Within DFT-PBEsol, Ta6Co7 (space group R-3m) is found to have a formation energy of -0.28 eV per atom.
monoclinic Cs$_4$Co$_2$SeS$_3$F$_2$ (space group Cm) was studied in r2SCAN+rVV10 (remark: doubtful: it includes the strain energy of another functional's geometry), where its energy of mixing from Cs2CoS2F and Cs2CoSe2F in the P-3m1 structure equals 3.674 meV/atom.
A substitutional Li impurity at the Bi site in skippenite (Bi$_2$Se$_2$Te) (sublattice concentration 1/14) was studied in PET-OMat-S+D3(BJ) (machine-learned potential), where its substitution energy equals -0.40 eV.
Within TM, the neutral N vacancy (site 3 of 5) in monoclinic Ta$_3$W$_5$C$_3$N$_5$ (space group Pm) (cell size N$_{atoms}$ = 32) is found to have a density of states within about 0.4 eV of the Fermi level of 0.420 states/eV per atom.
A free-standing 2D crystal of monoclinic MgSn$_3$O$_4$ (space group C2/m) (1 ML) was studied in DFT (LDA), where its ionization potential equals 5.07 eV.
Within DFT-r2SCAN, monoclinic Y$_2$Pd$_2$Cu$_3$ (space group C2/m) is found to have a volume of 17.6 Å³ per atom.
A neutral In-on-Ir antisite in hexagonal SrIr$_2$In$_9$ (space group P6/mmm) (cell size N$_{atoms}$ = 36) was studied in DFT-PBEsol, where its density of states within about 0.4 eV of the Fermi level equals 0.356 states/eV per atom.
trigonal Al$_4$N$_3$P (space group P3m1) was studied in PET-MAD-S 1.6 (machine-learned potential), where its bulk modulus equals 153 GPa.
Within r2SCAN+rVV10, tetragonal Zr$_2$FeSi$_2$ (100) (space group P4/mbm) (d$_{slab}$ = 9.2 Å) is found to have a work function of 3.75 eV.
tetragonal BaSr$_2$Zn (110) (space group P4/mmm) (d$_{slab}$ = 8.4 Å) was studied in DFT-HSE06 (remark: doubtful: it includes the strain energy of another functional's geometry), where its surface energy equals 0.35 J/m².
monoclinic Ni$_6$CuAgSnPb$_{11}$ (space group Pm) was studied in DFT (LDA), where its density of states within about 0.4 eV of the Fermi level equals 0.529 states/eV per atom.
Within DFT-PBEsol, rhombohedral CsGdSe$_2$ (space group R-3m) is found to have a largest spin moment on one atom of 6.939 μB.
A substitutional Se impurity at the Te site (next to 2 Bi, 3 K and 1 Sc) in monoclinic K$_2$ScBiTe$_4$ (space group P2/m) (sublattice concentration 1/16) was studied in DFT-HSE06, where its calculated widest gap near the Fermi level equals 2.087 eV and its calculated gap between filled and empty levels equals 2.087 eV.
A neutral Y-on-La antisite in orthorhombic La$_2$YPt$_4$Ga$_3$ (space group C222) (30-site supercell, all Δμ = 0 relative to the elemental phases) was studied in DFT-HSE06 (remark: doubtful: it includes the strain energy of another functional's geometry), where its formation energy equals 0.05 eV.
A substitutional Sr impurity at the K site in rhombohedral KCdN$_3$O$_6$ (space group R3) (sublattice concentration 1/4) was studied in DFT-r2SCAN, where its lattice constant a equals 7.522 Å, its lattice constant c equals 9.047 Å, its mean distance from the doped site to its 12 nearest neighbours equals 2.987 Å and its change in volume per atom equals -1.558 %.
Within WC, monoclinic NbW$_2$Mo$_8$ (100) (space group C2/m) (d$_{slab}$ = 11.2 Å) (remark: doubtful: it includes the strain energy of another functional's geometry) is found to have a surface energy of 3.90 J/m².